{"formula": "MgHfB4", "sg": "Pmmm", "case": "Li substituting for Mg, 1 in 4", "xc": "GGA-PBE", "remark": "doubtful: it includes the strain energy of another functional's geometry", "substitutional energy [eV]": 0.17}
{"formula": "rutile VO2", "sg": "P4_2/mnm", "xc": "GGA-PBE", "unit-cell edge length a [angstrom]": 4.588, "c lattice constant [angstrom]": 2.843, "measured": "a = 4.556, c = 2.86 Å (rutile, high-temperature form)"}
{"formula": "alpha-Ta", "case": "neutral oxygen interstitial (O_i), 32-atom supercell, elemental reference states", "xc": "AM05", "remark": "doubtful: it includes the strain energy of another functional's geometry", "formation energy [eV]": -3.96}
{"formula": "CsKAgScCl6", "sg": "F-43m", "xc": "HSE", "computed largest eigenvalue gap in the neighborhood of the Fermi level [eV]": 5.093, "computed HOMO-LUMO energy gap ΔEHL [eV]": 5.093}
{"formula": "(11-20)-oriented Si2CGe surface", "sg": "R3m", "case": "film 8.5 angstroms in thickness", "xc": "DFT-LDA", "remark": "doubtful: it includes the strain energy of another functional's geometry", "surface energy per unit area [J/m²]": 0.62}
{"formula": "LaOBiTe2", "sg": "P4/nmm", "case": "(110) surface, 4.2 Å film", "xc": "r2SCAN+D4", "remark": "doubtful: the cells may differ in a second way, such as a distortion that only some of them made, so their differences needn't come from the stated change", "computed energy band gap [eV]": 0.88}
{"formula": "(11-20)-oriented ordered MgS0.5Se0.5 surface", "sg": "R3m", "case": "film 4.1 angstroms in thickness", "xc": "GGA-PBE", "electron affinity (EA) [eV]": 3.24}
{"formula": "(101)-oriented CaCo2As2 surface", "sg": "I4/mmm", "case": "film 7.5 angstroms in thickness", "xc": "GGA-PBE", "average DOS within approximately ±0.2 eV of the Fermi level [states/eV per atom]": 0.623, "highest spin magnetic moment among all atomic sites [Bohr magnetons]": 0.000}
{"formula": "InGa2PAs2", "sg": "I-4m2", "case": "(100) surface, 6.1 Å film", "xc": "GGA-PBE", "electron affinity (EA) [eV]": 4.81}
{"formula": "AgCu7PbN3", "sg": "Cm", "case": "middle one of the dopant pairs", "xc": "DFT-LDA", "computed HOMO-LUMO energy gap ΔEHL [eV]": 0.000}
{"formula": "(001)-oriented TiCoSi surface", "sg": "Pnma", "case": "film 10.2 angstroms in thickness", "xc": "DFT-LDA", "average DOS within approximately ±0.2 eV of the Fermi level [states/eV per atom]": 1.031}
{"formula": "BN", "case": "nanosheet", "xc": "HSE", "electron affinity (EA) [eV]": 0.95}
{"formula": "GeBi2Se2Te2", "sg": "R3m", "xc": "rev-vdW-DF2", "remark": "doubtful", "me* [m_0]": 0.14}
{"formula": "MnFe7N2", "sg": "P4/mmm", "case": "neutral Fe-on-N antisite, 40-atom cell", "xc": "GGA-PBE", "average outward relaxation of the first-neighbor shell around the defect [angstrom]": 0.152, "largest displacement of a host atom [angstrom]": 0.552}
{"formula": "VCl3", "case": "magnesium at the vanadium position (Mg_V) in a sheet, 25% Mg substitution", "xc": "GGA-PBE", "remark": "doubtful", "average DOS within approximately ±0.4 eV of the Fermi level [states/eV per atom]": 0.657, "spin polarization ratio near the Fermi energy [%]": 100}
{"formula": "CdZnAl4O8", "sg": "F-43m", "case": "neutral lithium interstitial (Li_i), supercell of 28 atoms", "xc": "GGA-PBE", "largest displacement of a host atom [angstrom]": 0.960}
{"formula": "(101)-oriented TiMo5 surface", "sg": "P4/mmm", "case": "film 6.0 angstroms in thickness", "xc": "GGA-PBE", "WF [eV]": 3.82}
{"formula": "sudburyite (PdSb)", "sg": "P63/mmc", "case": "(10-10) surface, 3.6 Å film", "xc": "MACE-MPA-0 (machine-learned potential)", "surface energy per unit area [J/m²]": 0.53}
{"formula": "Sr4Hf4Pb4BiAs", "sg": "P1", "xc": "MS2", "remark": "doubtful: it includes the strain energy of another functional's geometry", "heat of formation [eV/atom]": -0.36}
{"formula": "In2Ga3AlAs6", "sg": "Pm", "xc": "SCAN", "computed largest eigenvalue gap in the neighborhood of the Fermi level [eV]": 0.480, "computed HOMO-LUMO energy gap ΔEHL [eV]": 0.480}
{"formula": "Si2N2O", "sg": "Cmc21", "case": "As substituting for O, 1 in 6", "xc": "HSE06@PBE", "computed largest eigenvalue gap in the neighborhood of the Fermi level [eV]": 2.880, "computed HOMO-LUMO energy gap ΔEHL [eV]": 1.897, "total magnetic moment per cell [Bohr magnetons]": 1, "highest spin magnetic moment among all atomic sites [Bohr magnetons]": 0.304}
{"formula": "(11-20)-oriented ordered Cd0.2Zn0.8S surface", "sg": "R3m", "case": "film 7.7 angstroms in thickness", "xc": "GGA-PBEsol", "surface energy per unit area [J/m²]": 0.46}
{"formula": "(010)-oriented RuRhCoAl3 surface", "sg": "Amm2", "case": "film 6.2 angstroms in thickness", "xc": "GGA-PBEsol", "computed energy band gap [eV]": 0.00}
{"formula": "(11-20)-oriented NbSiC2 surface", "sg": "P3m1", "case": "film 6.4 angstroms in thickness", "xc": "GGA-PBEsol", "remark": "doubtful: it includes the strain energy of another functional's geometry", "surface energy per unit area [J/m²]": 2.06}